| Formula | Symmetry | System | Theory | Density of states within about 0.4 eV of the Fermi energy [states/eV per atom] |
|---|---|---|---|---|
| MgZrAl | P-62m, No. 189 | zinc substituting for aluminum (next to 2 Al, 3 Mg and 6 Zr), 1 of 9 replaced | HSE06 hybrid DFT | 0.441 |